According to r2SCAN+rVV10, a surface Al atom (bonded to 5 O; 1.5 Å below the adsorbate-free surface's top heavy atom) beside intact adsorbed dicobalt hexacarbonyl tert-butylacetylene on pristine (0001) facet of α-phase Al2O3 (0.73 nm⁻² coverage) (remark: a bond of the surface opens) has a shortest Al–O bond length of 1.80 Å and a maximum Al–O bond length of 1.87 Å.